First-principles data

When rhombohedral perovskite mercury titanate in #167 is calculated with r2SCANh, the enthalpy of formation is -2.10 eV per atom. When Sr$_{4}$Cu$_{2}$Fe$_{2}$O$_{9}$ in #123 is calculated with r2SCAN+rVV10, the enthalpy of formation is -2.18 eV per atom.